Relaxed structures from a DFT study of interstitial N in HfZrO4 (Pc)

They can include metastable forms and reference structures, such as a clean host or a free molecule. Learned potentials proposed many of the starting structures, and made any amorphous part.

A periodic cell (Hf24NO96Zr24, charge +4, net moment 1 μB), relaxed in HSE06:
145
Lattice="-5.2731 -10.1022 5.0861 -5.25 5.0511 -10.1482 5.2808 -5.0511 -10.1641" pbc="T T T"
Zr -0.128 -1.32 -17.628
O -1.345 -4.818 -16.479
O -1.401 0.154 -16.449
O -0.691 -2.197 -15.864
Hf 0.273 -3.873 -15.208
Hf -2.457 -1.166 -15.178
Hf -2.313 -6.054 -15.136
Hf -5.106 -9.268 -14.975
O -3.789 -5.215 -13.936
O -1.137 -4.844 -13.943
O -3.827 -0.153 -13.943
O -1.191 0.201 -13.936
O -4.503 -7.971 -13.465
O -1.884 -7.222 -13.446
O -4.532 -2.851 -13.404
O 0.801 -2.847 -13.42
O -1.904 -2.167 -13.379
Zr -5.393 -6.26 -12.683
Zr -0.097 -6.227 -12.659
Zr 2.529 -3.838 -12.674
Zr -0.139 -1.173 -12.678
Zr -2.766 1.197 -12.667
Zr -2.738 -8.895 -12.647
Zr -2.76 -3.837 -12.632
O -4.021 -10.285 -11.392
O -1.38 -9.943 -11.425
O -4.033 -5.239 -11.408
O 1.268 -5.204 -11.411
O -1.383 -4.865 -11.412
O -4.033 -0.188 -11.405
O -1.405 0.192 -11.396
O 3.887 -4.863 -11.342
O -3.344 -7.898 -10.887
O -6.004 -7.288 -10.929
O -0.711 -7.234 -10.9
O -3.341 -2.859 -10.859
O 2.038 -2.81 -10.903
O -6.009 -2.218 -10.898
O -0.679 -2.194 -10.867
O -3.349 2.177 -10.847
Hf -2.468 -11.27 -10.165
Hf -5.093 -8.955 -10.156
Hf 0.216 -8.884 -10.231
Hf -5.05 -3.868 -10.162
Hf 2.806 -6.268 -10.132
Hf -2.444 -6.212 -10.143
Hf 0.21 -3.872 -10.147
Hf -2.436 -1.172 -10.15
Hf -5.088 1.152 -10.134
O -1.306 -9.722 -8.962
O -3.837 -10.289 -8.859
O -3.807 -5.222 -8.881
O 1.462 -5.234 -8.875
O -6.396 -4.925 -8.909
O -1.159 -4.86 -8.892
O -3.839 -0.211 -8.884
O -6.495 0.122 -8.871
O -1.201 0.155 -8.869
O 4.061 -5.017 -8.771
O 0.7 -7.953 -8.367
O -4.567 -7.921 -8.371
O 0.771 -2.845 -8.387
O -1.797 -12.209 -8.328
O 3.346 -7.298 -8.333
O -7.197 -7.191 -8.32
O -1.953 -7.176 -8.308
O -4.58 -2.887 -8.33
O -7.226 -2.236 -8.345
O -1.922 -2.199 -8.346
O -4.569 2.111 -8.305
Zr -0.292 -10.907 -7.757
Zr -7.811 -4.033 -7.703
Zr 2.471 -8.926 -7.605
Zr -2.862 -8.847 -7.597
Zr -5.354 -6.258 -7.59
Zr -0.152 -6.24 -7.609
Zr -2.775 -3.878 -7.602
Zr 2.486 -3.888 -7.583
Zr -5.41 -1.2 -7.591
Zr -0.175 -1.241 -7.618
Zr -2.791 1.15 -7.632
N 0.832 -12.543 -6.547
O -4.078 -10.249 -6.299
O 1.207 -10.235 -6.335
O -1.441 -9.99 -6.344
O -9.229 -5.213 -6.299
O -4.026 -5.23 -6.326
O 1.216 -5.237 -6.33
O -6.621 -4.879 -6.324
O -1.399 -4.868 -6.335
O -4.021 -0.206 -6.322
O -1.408 0.174 -6.332
O -0.311 -12.474 -5.9
O -3.38 -7.893 -5.79
O 1.93 -7.903 -5.792
O -0.733 -7.269 -5.81
O -5.977 -7.25 -5.799
O -3.361 -2.852 -5.785
O 1.904 -2.862 -5.835
O -8.646 -2.796 -5.845
O -6.053 -2.21 -5.794
O -0.725 -2.196 -5.804
O -3.344 2.212 -5.831
Hf -2.451 -6.22 -5.075
Hf 0.175 -3.879 -5.07
Hf -2.579 -11.195 -4.982
Hf -5.12 -8.913 -5.029
Hf 0.203 -8.873 -5.018
Hf -7.678 -6.28 -5.048
Hf -5.068 -3.869 -5.045
Hf -2.455 -1.205 -5.047
O -3.84 -10.253 -3.772
O -1.194 -9.954 -3.816
O -3.835 -5.233 -3.809
O -6.469 -4.875 -3.801
O -1.204 -4.861 -3.804
O -3.792 -0.162 -3.785
O -1.146 0.235 -3.77
O -9.079 -5.329 -3.736
O -1.84 -12.377 -3.408
O -7.17 -7.269 -3.26
O -1.927 -7.23 -3.266
O -4.54 -2.861 -3.256
O 0.726 -2.819 -3.289
O -4.563 -7.938 -3.203
O -1.903 -2.155 -3.242
Zr -2.768 -3.88 -2.554
Zr -2.769 -8.877 -2.478
Zr -5.415 -6.235 -2.517
Zr -0.153 -6.211 -2.526
Zr -0.139 -1.186 -2.499
O -4.054 -10.329 -1.285
O -1.418 -9.955 -1.266
O -4.013 -5.237 -1.275
O -1.399 -4.854 -1.255
O -3.352 -2.853 -0.743
O -0.696 -2.168 -0.686
O -3.395 -7.946 -0.631
O -5.967 -7.238 -0.648
Hf -5.159 -9.032 -0.128
Hf -2.46 -11.32 -0.013
Hf -2.449 -6.237 -0.011
O -3.829 -10.163 1.235
O -3.922 -5.272 1.247
O -4.513 -7.911 2.387

A periodic cell (Hf24NO96Zr24, charge +5), relaxed in HSE06:
145
Lattice="-5.2731 -10.1022 5.0861 -5.25 5.0511 -10.1482 5.2808 -5.0511 -10.1641" pbc="T T T"
Zr -0.144 -1.169 -17.792
O -1.385 -4.889 -16.487
O -1.392 0.177 -16.482
O -0.702 -2.211 -15.985
Hf -2.424 -6.245 -15.215
Hf 0.16 -3.832 -15.174
Hf -2.365 -1.241 -15.228
O -3.811 -5.203 -14.017
O -1.171 -4.906 -13.937
O -1.159 0.168 -13.937
O 1.419 -5.066 -13.803
O -3.687 -0.23 -13.842
O -4.537 -7.913 -13.445
O -1.872 -7.279 -13.449
O -4.537 -2.854 -13.412
O 0.731 -2.798 -13.405
O -1.878 -2.236 -13.442
Zr -2.797 -8.934 -12.678
Zr -5.415 -6.264 -12.698
Zr -2.764 -3.897 -12.677
Zr -0.134 -1.17 -12.662
Zr -0.128 -6.239 -12.649
Zr -2.669 1.219 -12.561
Zr 2.489 -3.708 -12.524
O -4.055 -5.237 -11.488
O -4.039 -10.321 -11.412
O -1.402 -9.944 -11.423
O -1.41 -4.893 -11.381
O 3.862 -4.88 -11.402
O -4.014 -0.2 -11.352
O -1.373 0.169 -11.37
O 1.205 -5.204 -11.34
O -3.367 -7.938 -10.908
O -5.992 -7.255 -10.884
O -0.717 -7.296 -10.928
O -5.979 -2.189 -10.887
O -3.329 -2.927 -10.782
O 1.885 -2.821 -10.78
O -0.723 -2.186 -10.833
O -3.321 2.176 -10.812
Hf 0.18 -8.985 -10.198
Hf -2.43 -6.32 -10.202
Hf -5.157 -3.916 -10.242
Hf -2.462 -11.283 -10.14
Hf -5.094 -8.947 -10.142
Hf 2.801 -6.218 -10.143
Hf 0.151 -3.868 -10.092
Hf -2.465 -1.195 -10.116
Hf -5.077 1.184 -10.12
O -3.923 -5.342 -9.028
O -3.815 -10.266 -8.897
O -1.177 -9.926 -8.906
O -6.47 -4.862 -8.876
O 4.055 -4.853 -8.89
O -6.469 0.188 -8.896
O -1.205 0.222 -8.897
O 1.429 -5.223 -8.841
O -1.233 -4.911 -8.815
O -3.834 -0.2 -8.811
O 0.748 -7.943 -8.422
O -1.877 -7.257 -8.391
O 3.34 -7.242 -8.37
O -4.582 -2.873 -8.403
O -7.176 -2.166 -8.35
O -1.928 -12.219 -8.303
O -4.545 -7.921 -8.339
O -7.156 -7.228 -8.33
O 0.668 -2.867 -8.258
O -1.901 -2.191 -8.299
O -4.545 2.171 -8.314
Zr -2.967 -3.937 -8.001
Zr -0.091 -1.074 -7.766
Zr -2.773 -8.933 -7.652
Zr -0.058 -6.364 -7.666
Zr -0.125 -11.264 -7.622
Zr 2.512 -8.948 -7.626
Zr -5.424 -6.252 -7.61
Zr 2.491 -3.856 -7.603
Zr -8.043 -3.849 -7.6
Zr -5.444 -1.153 -7.606
Zr -2.797 1.189 -7.577
O 1.235 -10.272 -6.359
O -3.954 -5.016 -6.421
O -4.002 -10.278 -6.34
O -1.36 -9.841 -6.337
O 1.251 -5.281 -6.297
O -9.303 -5.232 -6.311
O -6.686 -4.894 -6.317
O -1.353 -4.2 -6.339
O -1.362 0.093 -6.319
O -4.052 -0.221 -6.223
O -3.375 -7.894 -5.853
O 1.866 -7.884 -5.859
N -1.663 -3.077 -5.945
O -2.844 -2.722 -5.885
O -0.75 -12.302 -5.835
O -5.982 -7.234 -5.816
O -0.783 -7.045 -5.819
O -8.602 -2.855 -5.797
O 1.894 -2.847 -5.761
O -5.887 -2.246 -5.846
O -3.317 2.121 -5.733
O -0.774 -2.298 -5.596
Hf 0.179 -13.966 -5.072
Hf -2.405 -11.23 -5.082
Hf -5.085 -8.914 -5.112
Hf 0.204 -8.907 -5.081
Hf -7.744 -6.232 -5.039
Hf -5.219 -3.955 -5.022
Hf -2.541 -6.407 -4.865
Hf 0.534 -4.048 -4.826
Hf -2.527 -0.774 -4.817
O -1.158 -4.899 -3.926
O -3.857 -10.27 -3.83
O -1.21 -9.902 -3.807
O -9.113 -5.234 -3.794
O -3.846 -5.171 -3.826
O -6.48 -4.905 -3.782
O -1.199 0.297 -3.752
O -4.458 -2.747 -3.473
O -4.482 -7.866 -3.355
O -1.956 -12.264 -3.27
O -1.894 -2.129 -3.334
O -7.188 -7.251 -3.24
O -1.91 -7.259 -3.199
O 0.779 -2.883 -3.172
Zr -2.797 -8.969 -2.507
Zr -5.44 -6.282 -2.493
Zr -0.125 -6.249 -2.47
Zr -2.784 -3.814 -2.527
Zr -0.146 -1.161 -2.47
O -4.06 -10.321 -1.276
O -1.432 -9.93 -1.261
O -4.035 -5.235 -1.294
O -1.412 -4.862 -1.305
O -3.395 -2.82 -0.82
O -3.356 -7.919 -0.745
O -5.994 -7.272 -0.726
O -0.735 -2.205 -0.732
Hf -2.439 -11.278 0.032
Hf -5.047 -8.904 0.023
Hf -2.462 -6.219 -0.009
O -3.831 -5.225 1.243
O -3.858 -10.296 1.275
O -4.542 -7.902 1.798

A periodic cell (Hf24NO96Zr24, charge +3), relaxed in HSE06:
145
Lattice="-5.2731 -10.1022 5.0861 -5.25 5.0511 -10.1482 5.2808 -5.0511 -10.1641" pbc="T T T"
Zr -0.138 -1.166 -17.789
O -1.375 -4.876 -16.486
O -1.404 0.189 -16.486
O -0.692 -2.191 -15.978
Hf -2.415 -6.234 -15.221
Hf 0.178 -3.836 -15.2
Hf -2.386 -1.211 -15.227
O -3.804 -5.21 -14.008
O -1.164 -4.889 -13.944
O -3.694 -0.177 -13.903
O -1.141 0.175 -13.949
O -4.534 -7.911 -13.433
O -1.883 -7.254 -13.438
O -4.522 -2.86 -13.448
O 0.736 -2.816 -13.425
O -1.88 -2.212 -13.446
Zr -2.779 -8.922 -12.685
Zr -5.41 -6.249 -12.701
Zr -0.119 -6.245 -12.667
Zr -2.757 -3.885 -12.69
Zr -0.122 -1.169 -12.678
Zr 2.494 -3.766 -12.6
Zr -2.696 1.219 -12.611
O -4.041 -5.236 -11.47
O -4.035 -10.297 -11.414
O -1.39 -9.929 -11.431
O 1.224 -5.209 -11.381
O -1.404 -4.877 -11.382
O 3.878 -4.845 -11.411
O -4.007 -0.179 -11.379
O -1.371 0.183 -11.394
O -3.347 -7.92 -10.899
O -5.993 -7.251 -10.888
O -0.699 -7.269 -10.903
O -3.351 -2.87 -10.87
O -5.985 -2.199 -10.87
O -0.713 -2.189 -10.874
O 1.903 -2.829 -10.837
O -3.318 2.188 -10.835
Hf 0.206 -8.967 -10.206
Hf -2.429 -6.283 -10.183
Hf 2.825 -6.226 -10.17
Hf -5.115 -3.908 -10.209
Hf -2.45 -1.177 -10.152
Hf -2.445 -11.272 -10.148
Hf -5.081 -8.93 -10.144
Hf 0.173 -3.864 -10.125
Hf -5.072 1.189 -10.131
O -3.864 -5.278 -8.988
O -3.801 -10.259 -8.894
O -1.169 -9.913 -8.907
O 1.45 -5.226 -8.875
O -6.457 -4.86 -8.882
O 4.071 -4.852 -8.892
O -6.452 0.189 -8.876
O -1.191 0.203 -8.897
O -1.198 -4.888 -8.812
O -3.819 -0.185 -8.844
O 0.75 -7.936 -8.415
O -1.885 -7.23 -8.364
O 3.347 -7.231 -8.366
O -4.543 -2.866 -8.387
O -1.887 -2.186 -8.373
O -1.918 -12.233 -8.32
O -4.534 -7.907 -8.346
O -7.169 -7.226 -8.348
O 0.696 -2.867 -8.313
O -7.168 -2.164 -8.338
O -4.541 2.179 -8.316
Zr -2.864 -3.89 -7.875
Zr -0.053 -6.336 -7.675
Zr -0.126 -1.13 -7.719
Zr -0.127 -11.262 -7.623
Zr -2.767 -8.917 -7.636
Zr 2.521 -8.936 -7.628
Zr -5.412 -6.232 -7.61
Zr 2.486 -3.857 -7.618
Zr -8.041 -3.848 -7.6
Zr -5.421 -1.162 -7.614
Zr -2.785 1.203 -7.599
O 1.241 -10.264 -6.363
O -4.037 -5.126 -6.412
O -4.007 -10.266 -6.34
O -1.371 -9.859 -6.344
O -9.299 -5.217 -6.315
O 1.213 -5.246 -6.327
O -6.687 -4.874 -6.325
O -4.035 -0.195 -6.27
O -1.365 0.112 -6.335
O -1.584 -4.456 -6.152
O 1.895 -7.88 -5.858
O -3.138 -2.794 -5.897
O -0.723 -12.28 -5.82
O -3.347 -7.89 -5.807
O -5.979 -7.237 -5.816
O -0.725 -7.11 -5.841
O -8.597 -2.843 -5.796
O 1.855 -2.822 -5.789
O -5.897 -2.218 -5.824
O -3.317 2.155 -5.763
O -0.99 -2.418 -5.573
N -2.003 -3.372 -5.357
Hf 0.184 -13.959 -5.074
Hf -2.418 -11.244 -5.084
Hf -5.079 -8.909 -5.093
Hf 0.202 -8.906 -5.093
Hf -7.729 -6.222 -5.055
Hf -5.152 -3.93 -5.054
Hf -2.458 -6.316 -4.964
Hf 0.412 -3.986 -4.9
Hf -2.503 -0.883 -4.927
O -3.856 -10.294 -3.816
O -1.198 -9.916 -3.819
O -9.095 -5.224 -3.796
O -3.805 -5.194 -3.839
O -1.074 -4.989 -3.761
O -6.449 -4.888 -3.803
O -1.202 0.266 -3.801
O -3.851 -0.069 -3.716
O -4.496 -2.814 -3.374
O -1.942 -12.273 -3.276
O -4.537 -7.912 -3.295
O -1.922 -7.279 -3.258
O -7.187 -7.233 -3.253
O 0.748 -2.866 -3.202
O -1.952 -2.043 -3.157
Zr -2.739 -3.824 -2.556
Zr -2.797 -8.95 -2.527
Zr -5.416 -6.26 -2.516
Zr -0.105 -6.274 -2.46
Zr -0.15 -1.154 -2.494
O -4.071 -10.325 -1.263
O -1.422 -9.921 -1.266
O -4.02 -5.239 -1.299
O -1.401 -4.85 -1.249
O -3.36 -2.848 -0.774
O -3.347 -7.917 -0.74
O -5.985 -7.254 -0.728
O -0.698 -2.171 -0.696
Hf -2.448 -11.268 0.018
Hf -5.052 -8.901 0.01
Hf -2.455 -6.216 -0.005
O -3.825 -5.222 1.246
O -3.845 -10.276 1.274
O -4.547 -7.899 1.799

A periodic cell (Hf24NO96Zr24, charge +4, net moment 1 μB), relaxed in HSE06:
145
Lattice="-5.2731 -10.1022 5.0861 -5.25 5.0511 -10.1482 5.2808 -5.0511 -10.1641" pbc="T T T"
Zr -0.122 -1.274 -17.702
O -1.401 -4.883 -16.464
O -1.415 0.134 -16.452
O -0.706 -2.221 -15.91
Hf -5 -9.078 -15.159
Hf -2.441 -6.257 -15.213
Hf 0.199 -3.897 -15.205
Hf -2.439 -1.198 -15.177
O -3.806 -5.218 -13.96
O -3.819 -0.163 -13.956
O -1.188 0.188 -13.96
O -1.171 -4.873 -13.936
O -4.572 -7.922 -13.419
O -1.909 -7.217 -13.394
O -4.514 -2.856 -13.423
O 0.789 -2.872 -13.371
O -1.884 -2.18 -13.392
Zr 2.549 -3.918 -12.791
Zr -2.771 -8.906 -12.676
Zr -5.319 -6.183 -12.678
Zr -0.128 -6.221 -12.664
Zr -2.749 -3.866 -12.674
Zr -0.14 -1.174 -12.718
Zr -2.759 1.189 -12.686
O -4.042 -10.275 -11.41
O -1.403 -9.896 -11.429
O -4.035 -5.236 -11.419
O 1.253 -5.063 -11.383
O -1.409 -4.867 -11.386
O 3.903 -4.923 -11.446
O -3.981 -0.246 -11.413
O -1.386 0.174 -11.409
O -6.066 -7.305 -11.059
O -3.361 -7.892 -10.878
O -0.673 -7.209 -10.859
O -3.295 -2.885 -10.854
O -5.976 -2.182 -10.888
O -0.567 -2.192 -10.867
O -3.377 2.17 -10.87
O 2.39 -2.752 -10.737
Hf -2.458 -11.264 -10.156
Hf -5.107 -8.919 -10.174
Hf 0.203 -8.897 -10.173
Hf -2.456 -6.227 -10.148
Hf 2.783 -6.176 -10.096
Hf 0.1 -3.906 -10.051
Hf -5.069 -3.845 -10.139
Hf -2.393 -1.201 -10.145
Hf -4.994 1.026 -10.108
O -3.842 -10.269 -8.892
O -1.197 -9.889 -8.945
O -3.829 -5.222 -8.895
O 1.43 -5.233 -8.85
O -6.469 -4.866 -8.912
O -1.197 -4.891 -8.861
O -3.787 -0.219 -8.875
O -6.439 0.138 -8.854
O -1.177 0.161 -8.872
O 4.114 -5.013 -8.824
O -4.563 -7.881 -8.394
O 0.711 -7.933 -8.35
O 3.337 -7.285 -8.353
O -7.177 -7.24 -8.398
O -1.876 -2.223 -8.358
O -4.543 2.149 -8.357
O -1.896 -12.249 -8.297
O -1.924 -7.208 -8.342
O -4.562 -2.877 -8.338
O 0.759 -2.86 -8.343
O -7.202 -2.187 -8.339
Zr -0.116 -11.201 -7.731
Zr -2.828 -8.854 -7.684
Zr 2.505 -8.938 -7.602
Zr -0.165 -6.281 -7.573
Zr -5.434 -6.197 -7.632
Zr -2.797 -3.875 -7.597
Zr -8.055 -3.842 -7.591
Zr -5.417 -1.216 -7.56
Zr -0.148 -1.191 -7.581
Zr -2.764 1.184 -7.594
Zr 2.433 -3.962 -7.492
O -4.061 -10.232 -6.354
O -1.349 -9.796 -6.425
O 1.202 -10.333 -6.339
O -9.312 -5.335 -6.317
O -4.051 -5.254 -6.336
O 1.222 -5.235 -6.326
O -6.687 -4.869 -6.346
O -1.419 -4.864 -6.329
O -4.045 -0.184 -6.322
O -1.41 0.18 -6.337
O 1.882 -2.834 -5.855
O -3.328 -7.957 -5.765
O 1.923 -7.915 -5.814
O -6.009 -7.244 -5.84
O -0.701 -7.21 -5.763
O -8.663 -2.896 -5.771
O -3.371 -2.859 -5.811
O -6.015 -2.217 -5.788
O -0.726 -2.185 -5.788
O -3.354 2.198 -5.791
O -0.756 -12.167 -5.554
Hf -2.531 -10.782 -5.119
Hf 0.234 -8.887 -5.082
Hf -7.707 -6.246 -5.068
Hf -2.468 -6.222 -5.066
Hf -5.094 -3.889 -5.062
Hf 0.151 -3.873 -5.058
Hf -2.469 -1.195 -5.097
Hf -5.151 -8.861 -5.036
N -1.696 -12.998 -4.931
O -3.84 -10.188 -3.753
O -1.209 -9.876 -3.812
O -9.083 -5.243 -3.791
O -3.839 -5.214 -3.811
O -6.475 -4.873 -3.811
O -1.211 -4.856 -3.803
O -3.826 -0.206 -3.797
O -1.221 0.213 -3.84
O -1.957 -12.407 -3.691
O -4.569 -7.869 -3.251
O -7.176 -7.251 -3.28
O -4.555 -2.857 -3.255
O 0.722 -2.859 -3.289
O -1.896 -2.164 -3.263
O -1.928 -7.191 -3.243
Zr -0.142 -6.224 -2.551
Zr -2.784 -3.86 -2.558
Zr -0.125 -1.151 -2.643
Zr -2.796 -8.821 -2.453
Zr -5.427 -6.194 -2.518
O -1.405 -9.932 -1.288
O -4.014 -5.191 -1.26
O -4.049 -10.259 -1.24
O -1.359 -4.808 -1.245
O -3.365 -7.876 -0.686
O -5.995 -7.21 -0.703
O -3.289 -2.787 -0.747
O -0.729 -2.268 -0.736
Hf -2.466 -11.255 -0.006
Hf -5.103 -8.888 -0.001
Hf -2.426 -6.197 0.006
O -3.857 -10.256 1.271
O -3.846 -5.227 1.258
O -4.601 -7.908 1.848

A periodic cell (Hf24NO96Zr24, charge +3), relaxed in HSE06:
145
Lattice="-5.2731 -10.1022 5.0861 -5.25 5.0511 -10.1482 5.2808 -5.0511 -10.1641" pbc="T T T"
Zr -0.158 -1.202 -17.74
O -1.407 -4.87 -16.482
O -1.395 0.193 -16.489
O -0.702 -2.198 -15.967
Hf 0.162 -3.897 -15.256
Hf -4.952 -9.111 -15.159
Hf -2.449 -6.232 -15.215
Hf -2.422 -1.159 -15.216
O -3.823 -5.222 -13.954
O -1.192 -4.875 -13.95
O -3.801 -0.174 -13.973
O -1.171 0.166 -13.957
O -4.56 -7.924 -13.448
O -1.922 -7.229 -13.409
O 0.791 -2.906 -13.415
O -4.498 -2.825 -13.434
O -1.862 -2.191 -13.423
Zr 2.541 -4.04 -13.01
Zr -2.768 -8.91 -12.66
Zr -0.149 -6.239 -12.686
Zr -2.773 -3.855 -12.676
Zr -0.121 -1.206 -12.686
Zr -2.749 1.164 -12.677
Zr -5.383 -6.252 -12.606
O 1.276 -5.038 -11.476
O 3.919 -4.905 -11.468
O -4.035 -10.297 -11.398
O -1.404 -9.892 -11.402
O -4.034 -5.219 -11.392
O -1.422 -4.883 -11.393
O -4.015 -0.193 -11.418
O -1.366 0.159 -11.412
N 3.016 -2.93 -11.205
O -3.356 -7.908 -10.886
O -0.703 -7.204 -10.864
O -3.326 -2.857 -10.865
O -6.001 -2.201 -10.9
O -0.622 -2.229 -10.878
O -3.321 2.162 -10.867
O -5.963 -7.244 -10.836
O 2.074 -2.692 -10.457
Hf -2.458 -11.29 -10.155
Hf 0.186 -8.888 -10.176
Hf 2.827 -6.224 -10.166
Hf -5.079 -8.938 -10.121
Hf -2.479 -6.245 -10.135
Hf 0.058 -3.958 -10.096
Hf -5.085 -3.861 -10.134
Hf -2.43 -1.181 -10.137
Hf -5.055 1.173 -10.142
O -1.195 -9.91 -8.899
O -3.845 -5.242 -8.876
O 1.422 -5.216 -8.923
O -6.47 -4.858 -8.864
O -1.228 -4.909 -8.865
O 4.045 -4.835 -8.899
O -3.816 -0.185 -8.899
O -6.46 0.187 -8.872
O -1.184 0.162 -8.879
O -3.814 -10.298 -8.842
O -1.868 -12.32 -8.39
O 3.334 -7.216 -8.367
O 0.703 -2.863 -8.354
O -4.535 -7.938 -8.31
O 0.714 -7.935 -8.343
O -1.925 -7.255 -8.332
O -7.184 -7.238 -8.327
O -4.565 -2.874 -8.342
O -7.208 -2.168 -8.342
O -1.916 -2.207 -8.346
O -4.564 2.178 -8.318
Zr -0.082 -11.201 -7.744
Zr -2.783 -8.919 -7.584
Zr 2.504 -8.903 -7.616
Zr -0.15 -6.264 -7.586
Zr -5.423 -6.227 -7.62
Zr -8.045 -3.859 -7.596
Zr -2.806 -3.887 -7.603
Zr 2.468 -3.833 -7.601
Zr -5.429 -1.2 -7.599
Zr -0.161 -1.186 -7.57
Zr -2.79 1.174 -7.609
O 1.223 -10.313 -6.352
O 1.24 -5.23 -6.362
O -4.065 -0.191 -6.368
O -1.431 0.16 -6.352
O -1.318 -9.96 -6.311
O -9.244 -5.303 -6.311
O -4.043 -5.274 -6.328
O -6.671 -4.864 -6.321
O -1.412 -4.879 -6.34
O -4.001 -10.329 -6.243
O -1.168 -12.46 -5.786
O 1.939 -7.901 -5.822
O -5.967 -7.242 -5.795
O -0.709 -7.239 -5.787
O -3.392 -2.891 -5.822
O -8.77 -2.822 -5.793
O 1.907 -2.842 -5.822
O -6.044 -2.222 -5.802
O -0.73 -2.227 -5.815
O -3.3 -7.983 -5.727
O -3.341 2.146 -5.749
Hf 0.256 -8.879 -5.077
Hf -7.681 -6.27 -5.066
Hf -2.462 -6.218 -5.06
Hf -5.111 -3.897 -5.063
Hf 0.186 -3.901 -5.087
Hf -2.46 -1.255 -5.144
Hf -5.115 -8.892 -5.03
Hf -2.453 -10.828 -4.791
O -3.895 -0.302 -3.901
O -1.193 0.109 -3.878
O -9.108 -5.26 -3.785
O -3.839 -5.209 -3.811
O -6.493 -4.87 -3.793
O -1.196 -4.86 -3.819
O -3.87 -10.135 -3.656
O -1.157 -9.767 -3.722
O -7.195 -7.241 -3.255
O 0.72 -2.893 -3.281
O -1.931 -2.177 -3.279
O -1.931 -12.155 -3.208
O -4.567 -7.852 -3.235
O -1.94 -7.165 -3.225
O -4.589 -2.882 -3.25
Zr -5.433 -6.2 -2.51
Zr -0.141 -6.206 -2.54
Zr -2.795 -3.861 -2.545
Zr -0.123 -1.246 -2.543
Zr -2.788 -8.764 -2.367
O -4.033 -5.204 -1.251
O -1.391 -4.828 -1.259
O -4.072 -10.258 -1.193
O -1.425 -9.918 -1.22
O -5.996 -7.226 -0.714
O -3.381 -2.798 -0.75
O -0.703 -2.18 -0.708
O -3.383 -7.862 -0.641
Hf -2.476 -11.27 0.029
Hf -5.112 -8.908 0.024
Hf -2.423 -6.174 0.007
O -3.844 -10.264 1.309
O -3.849 -5.218 1.26
O -4.6 -7.92 1.849
